{"formula": "Nd-doped polar orthorhombic ZrO2 (Pca2₁) with Nd on 6.25% of cation sites and charge-compensating vacancies on 1.56% of O sites", "case": "(111) film, +2% biaxial strain, one Zr30Nd2O63 SQS", "xc": "HSE06 on r2SCAN+rVV10 geometries", "remark": "not checked against measurements; 4f levels left out", "calculated band gap (counting any defect levels) [eV]": 4.88}
{"formula": "wurtzite-type Al0.75Sc0.25N containing 8.33 at.% substitutional arsenic on an anion basis", "case": "zero external stress, single Al36Sc12N44As4 SQS cell, lowest-lying free (unconstrained) switching path found, 48-f.u. cell", "xc": "HSE06 on r2SCAN+rVV10 geometries", "calculated band gap (at the transition state) [eV]": 2.39}
{"formula": "polar orthorhombic (Pca21) ZrO2 with La on 6.25% of the cation sites and compensating vacancies on 1.56% of the O sites", "case": "(111) film at 0% biaxial strain, one quasi-random Zr30La2O63 cell, uniform polarization reversal through the tetragonal structure", "xc": "HSE06 on r2SCAN+rVV10 geometries", "calculated band gap (at the transition state) [eV]": 4.93}
{"formula": "bilayer of GaSe-type GaInS2 (S-Ga-In-S from the bottom) on PtSe2 in AbC AbbA stacking", "case": "stacking notation starts at the bottom, capitals mark anions, common in-plane lattice imposed on the layers", "xc": "HSE06 on r2SCAN+rVV10 geometries", "remark": "not checked against measurements", "calculated band gap [eV]": 1.94}
{"formula": "wurtzite ZnO with Ca on 8.33% of the cation sites", "case": "(0001) film at -1% biaxial strain, one quasi-random Zn44Ca4O48 cell, uniform polarization reversal through the layered hexagonal structure", "xc": "HSE06 on r2SCAN+rVV10 geometries", "calculated band gap (at the transition state) [eV]": 3.05}
{"formula": "P21/c monoclinic Hf0.5Zr0.5O2 with 6.25% Gd and 3.12% Ti cation-site substitution and 1.56% compensating O-site vacancies", "case": "fully relaxed Zr15Hf14Gd2TiO63 supercell, one special quasi-random structure", "xc": "hybrid DFT (HSE06)", "remark": "not checked against measurements; 4f levels left out", "calculated band gap (counting any defect levels) [eV]": 4.43}
{"formula": "Nd-substituted AlN in the rocksalt structure (Nd cation-site fraction 4.17%)", "case": "fully relaxed Al46Nd2N48 supercell, one special quasi-random structure", "xc": "HSE06 on r2SCAN+rVV10 geometries", "remark": "this method missed its lab check; 4f levels left out", "calculated band gap (counting any defect levels) [eV]": 4.99}
{"formula": "wz-GaN:Mg,Ta with 16.7% Mg and 8.33% Ta as percentages of all cation sites", "case": "fully relaxed Ga36Mg8Ta4N48 supercell, one special quasi-random structure", "xc": "HSE06 on r2SCAN+rVV10 geometries", "remark": "this method missed its lab check", "calculated band gap (counting any defect levels) [eV]": 3.03}
{"formula": "monoclinic P21/c Hf0.5Zr0.5O2 with 6.25% cation-site Er doping and 1.56% of O sites vacant for charge compensation", "case": "in-plane lattice fixed to the polar phase's (111) plane at +2% biaxial strain, most stable orientation of this phase, one Hf15Zr15Er2O63 special quasirandom structure", "xc": "HSE06 on r2SCAN+rVV10 geometries", "remark": "not checked against measurements; 4f levels left out", "calculated band gap (counting any defect levels) [eV]": 5.21}
{"formula": "zinc blende GaN with Nd on 25% of the cation sites", "case": "stress-free, one quasi-random Ga36Nd12N48 cell", "xc": "HSE06 on r2SCAN+rVV10 geometries", "remark": "this method missed its lab check; 4f levels left out", "calculated band gap (counting any defect levels) [eV]": 2.57}
{"formula": "aluminum-doped, cation-deficient Zn0.67Mg0.33O, hexagonal BN-like polymorph with planarity enforced, 4.17% dopant and 2.08% compensating vacancies on cation sites", "case": "fully relaxed Zn29Mg16Al2O48 supercell, one special quasi-random structure", "xc": "DFT-PBEsol", "remark": "the same calculation in HSE06 missed its lab check", "calculated band gap (counting any defect levels) [eV]": 1.35}
{"formula": "monolayer MgBr2 on monolayer SnSe2 in antiparallel AbC AcB stacking", "case": "stacking notation starts at the bottom, capitals mark anions, common in-plane lattice imposed on the layers", "xc": "DFT (LDA)", "remark": "not checked against measurements", "calculated band gap [eV]": 0.70}